Simulation summary

Within HSE06-D3//r2SCAN+rVV10, SiH3(NiPr2) adsorbate on hydroxylated monoclinic HfO2(-111) with surface densities of 2.3 nm⁻² terminal OH, 2.3 nm⁻² bridging OH and 2.3 nm⁻² H2O (0.76 intact molecules per nm²) (remark: not checked against measurements) is found to have an adsorption energy (negative if bound) of -0.90 eV.

Within rev-vdW-DF2//r2SCAN+rVV10, bis(1-dimethylamino-2-propoxo)copper adsorbed on hydroxylated α-Al2O3(0001), with 15.3 bridging OH per nm² (0.73 intact molecules per nm²) (remark: not checked against measurements) is found to have an adsorption energy (negative if bound) of -1.26 eV.

Within rev-vdW-DF2//r2SCAN+rVV10, SiMe3Cl adsorbed on amorphous Si3N4 with 4.3 NH2 and 4.3 NH per nm² (coverage 0.86 per nm², intact) (remark: not checked against measurements; one small patch, and a learned potential made the glass; the surface is metastable, as it has a lower form) is found to have an adsorption energy (negative if bound) of -0.48 eV.

Within r2SCAN+rVV10, acetic acid adsorbed on GaN(0001), with NH2 on three in four of the top Ga atoms and NH3 on the rest (0.95 intact molecules per nm²) (remark: not checked against measurements; the slab has an unscreened polarization field; at best metastable, as a reacted form is lower in r2SCAN+rVV10) is found to have an adsorption energy (negative if bound) of -0.65 eV.

Within vdW-DF2, PhSH adsorbed on Mo(110), with half a layer of O in threefold hollows (2×1) (0.89 intact molecules per nm²) (remark: not checked against measurements) is found to have an adsorption energy (negative if bound) of -0.93 eV.

Within rev-vdW-DF2, AlH3(NMe3) adsorbed on bare Ir(111) (0.98 intact molecules per nm²) (remark: the same calculation in r2SCAN+rVV10 missed its lab check; at best metastable, as a reacted form is lower in r2SCAN+rVV10) is found to have an adsorption energy (negative if bound) of -0.36 eV.

SiHCl3 adsorbed on silicon (100)-(2×1) terminated with one H per dimer atom (0.85 intact molecules per nm²) was studied in ωB97M-V//r2SCAN+rVV10 (remark: not checked against measurements), where its adsorption energy (negative if bound) equals -0.39 eV.

Within r2SCAN+rVV10, Ga(NEt2)3 adsorbed on bare Cu(111) (0.67 intact molecules per nm²) (remark: this method missed its lab check; counts from the monomer, though the vapour can be largely dimers) is found to have an adsorption energy (negative if bound) of -2.25 eV.